Computed values

| Compound | Symmetry | System | Method | Remark | Result |
|---|---|---|---|---|---|
| V2Ru | I4/mmm | - | HSE12s | without LO-TO splitting | top zone-centre optical mode 406 cm-1 |
| CaPbSn2O6 | Pmm2 | at 6 GPa | PET-MAD-S 1.6 (machine-learned potential) | - | atomic volume 13.0 Å3/atom |
| Nb2IrAl5 | C2/m | - | PBEsol | - | lowest optical phonon frequency at Γ (imaginary shown as negative) -44.55 cm-1 |
| V2WO8 | P1 | P1 order with 75% unlike pairs | EV93 | - | me* 1.32 m0 |